Computed values

Calculations on a Zn atom (bonded to 4 O; 3.21 Å from the defect) at an O vacancy holding two H (charge +2; as one H on metal and a hydroxyl; the missing O was bonded to 2 In and 1 Ga; nearest metals Ga at 1.7 Å, In at 2.1 Å, Zn at 3.2 Å, In at 3.3 Å and Zn at 3.4 Å) in amorphous InGaZnO_x (In/Ga/Zn molar ratio 5/1/6) with HSE06 on r2SCAN geometries (remark: such values missed their lab check; a learned potential made the glass) yield a ⁶⁷Zn C_Q of -20.9 MHz. With LAK on r2SCAN geometries, we obtain for a Zn atom (bonded to 4 O; 3.16 Å from the defect) at an O vacancy holding one H (charge +1; as H on metal; the missing O was bonded to 2 Ga and 1 Zn; nearest metals Zn at 2.0 Å, Ga at 2.5 Å, Ga at 3.3 Å, In at 3.6 Å and In at 3.7 Å) in a-InGaZnO<sub>4</sub> (low density, 4.75 g/cc) (remark: such values missed their lab check; a learned potential made the glass; includes a lasting rearrangement of the glass; the sign means little, as η is near 1) a ⁶⁷Zn C_Q of -15.7 MHz. With HSE06 on r2SCAN geometries, we obtain for a Zn atom (bonded to 5 O at 2.01 to 2.10 Å) in amorphous In-Ga-Zn oxide (In:Ga:Zn = 1:2:1) (defect-free, quenched sample 3) (remark: such values missed their lab check; a learned potential made the glass) a ⁶⁷Zn C_Q of 17.9 MHz. Calculations on a Zn atom (bonded to 4 O; 2.80 Å from the defect) at interstitial H (charge -1; as a hydroxyl; nearest metals Zn at 2.5 Å, In at 2.6 Å, In at 2.7 Å, Zn at 2.8 Å and In at 2.8 Å) in amorphous In-Zn oxide (In:Zn = 1:1) with DFT (r2SCAN) (remark: such values missed their lab check; a learned potential made the glass; it may ionize in a larger cell; metals trap two of the electrons, and in HSE06 such forms are almost never as stable as charge +1; includes a lasting rearrangement of the glass) yield a ⁶⁷Zn C_Q of 30.7 MHz and a quadrupole asymmetry parameter η of 0.24. Calculations on a Zn atom (neighbours O at 1.94, 1.95 and 2.03 Å; H at 1.61 Å; nearest metal Ga at 3.05 Å; 1.61 Å from the defect) at an O vacancy holding one H (charge +1; as H on metal; the missing O was bonded to 2 Ga and 1 Zn; nearest metals Zn at 1.9 Å, Ga at 2.1 Å, Ga at 2.2 Å, Ga at 3.2 Å and Zn at 3.2 Å) in amorphous Ga-Zn-O with Ga:Zn = 1:1 with DFT (r2SCAN) (remark: such values missed their lab check; a learned potential made the glass) yield a ⁶⁷Zn C_Q of -17.4 MHz and a quadrupole asymmetry parameter η of 0.82. With DFT (r2SCAN), we obtain for a Zn atom (bonded to 4 O; 3.64 Å from the defect) at interstitial H (charge -1; as H on metal; nearest metals Zn at 1.6 Å, In at 2.0 Å, Zn at 2.8 Å, Zn at 3.5 Å and Zn at 3.6 Å) in amorphous InGaZnO_x (In/Ga/Zn molar ratio 2/1/2) (remark: such values missed their lab check; a learned potential made the glass; usually not the lowest form at this charge) a ⁶⁷Zn C_Q of 32.6 MHz and a quadrupole asymmetry parameter η of 0.43. Calculations on a Zn atom (bonded to 4 O at 1.95 to 2.11 Å) in amorphous Ga-Zn-O with Ga:Zn = 2:1 (no defects, quench #2) with LAK on r2SCAN geometries (remark: such values missed their lab check; a learned potential made the glass) yield a ⁶⁷Zn C_Q of 24.4 MHz. Calculations on a Zn atom (with a share of the trapped electrons; neighbours O at 1.96 and 2.05 Å; nearest metal Zn at 2.41 Å; 4.02 Å from the defect) at interstitial H (charge -1; as a hydroxyl; nearest metals Zn at 2.4 Å, Zn at 2.4 Å, Zn at 2.6 Å, Zn at 2.6 Å and Zn at 2.7 Å) in amorphous Ga-Zn-O with Ga:Zn = 1:5 with LAK on r2SCAN geometries (remark: such values missed their lab check; a learned potential made the glass; metals trap two of the electrons, and in HSE06 such forms are almost never as stable as charge +1; includes a lasting rearrangement of the glass; the sign means little, as η is near 1) yield a ⁶⁷Zn C_Q of 39.6 MHz and a quadrupole asymmetry parameter η of 0.89. With DFT (r2SCAN), we obtain for a Zn atom (bonded to 4 O; 3.03 Å from the defect) at an O vacancy (charge +2; the missing O was bonded to 4 In; nearest metals In at 2.4 Å, In at 2.4 Å, In at 2.5 Å, In at 2.7 Å and Zn at 3.0 Å) in amorphous In-Zn-O with In:Zn = 1:2 (remark: such values missed their lab check; a learned potential made the glass; the structure isn't a minimum in HSE06) a ⁶⁷Zn C_Q of -28.3 MHz and a quadrupole asymmetry parameter η of 0.69. With LAK on r2SCAN geometries, we obtain for a Zn atom (bonded to 5 O at 1.88 to 2.27 Å) in amorphous InGaZnO_x (In/Ga/Zn molar ratio 2/1/1) (no defects, quench #5) (remark: such values missed their lab check; a learned potential made the glass) a ⁶⁷Zn C_Q of -25.4 MHz. With DFT (r2SCAN), we obtain for a Zn atom (bonded to 4 O; to 5 O without the defect; 2.92 Å from the defect) at interstitial H (charge -1; as H on metal; nearest metals Zn at 1.6 Å, Zn at 1.7 Å, Zn at 2.6 Å, Zn at 2.6 Å and Zn at 2.8 Å) in amorphous In-Zn-O with In:Zn = 1:3 (remark: such values missed their lab check; a learned potential made the glass; usually not the lowest form at this charge; includes a lasting rearrangement of the glass; the sign means little, as η is near 1) a ⁶⁷Zn C_Q of -24.0 MHz and a quadrupole asymmetry parameter η of 0.92. With DFT (r2SCAN), we obtain for a Zn atom (bonded to 4 O at 1.91 to 2.13 Å) in amorphous In-Ga-Zn oxide (In:Ga:Zn = 4:2:3) (defect-free, quenched sample 2) (remark: such values missed their lab check; a learned potential made the glass) a ⁶⁷Zn C_Q of 32.1 MHz and a quadrupole asymmetry parameter η of 0.22. Calculations on a Zn atom (bonded to 4 O; 2.41 Å from the defect) at interstitial H (charge -1; as a hydroxyl; nearest metals Zn at 2.3 Å, Zn at 2.4 Å, In at 2.5 Å, Ga at 2.6 Å and Ga at 2.8 Å) in amorphous In-Ga-Zn oxide (In:Ga:Zn = 1:1:2) with HSE06 on r2SCAN geometries (remark: such values missed their lab check; a learned potential made the glass; it may ionize in a larger cell; metals trap two of the electrons, and in HSE06 such forms are almost never as stable as charge +1) yield a ⁶⁷Zn C_Q of 18.5 MHz. Calculations on a Zn atom (bonded to 4 O; 3.77 Å from the defect) at an O vacancy holding two H (charge 0; as two H on metals; the missing O was bonded to 1 Ga and 3 Zn; nearest metals Ga at 1.9 Å, Zn at 2.0 Å, Zn at 2.0 Å, Zn at 2.3 Å and Ga at 3.4 Å) in amorphous InGaZnO_x (In/Ga/Zn molar ratio 1/3/6) with DFT (r2SCAN) (remark: such values missed their lab check; a learned potential made the glass) yield a ⁶⁷Zn C_Q of 10.1 MHz and a quadrupole asymmetry parameter η of 0.61. Calculations on a Zn atom (bonded to 5 O; to 4 O without the defect; 2.44 Å from the defect) at interstitial H (charge +1; as a hydroxyl; nearest metals Zn at 2.4 Å, Zn at 2.4 Å, Zn at 2.4 Å, Zn at 2.5 Å and Zn at 2.5 Å) in amorphous In-Zn-O with In:Zn = 1:5 with DFT (r2SCAN) (remark: such values missed their lab check; a learned potential made the glass) yield a ⁶⁷Zn C_Q of 19.7 MHz and a quadrupole asymmetry parameter η of 0.81.